| Crystal | Symmetry | System | Functional | Result |
|---|---|---|---|---|
| RuIrCl6 | - | ultrathin sheet, uniaxial strain εxx = +1%, x ∥ shortest lattice vector | PW91 | density of states within about 0.2 eV of the Fermi level 0.867 states/eV per atom; spin polarisation near the Fermi level -93.08 %; largest spin moment on one atom 0.682 μB |
| PtTiSiGe | Pmc2_1, No. 26 | +1.5% isotropic strain within the (001) plane | r2SCAN | density of states within about 0.2 eV of the Fermi level 0.498 states/eV per atom; energy relative to the unstrained cell 3.697 meV/atom; mean in-plane stress, positive in tension 2.443 GPa |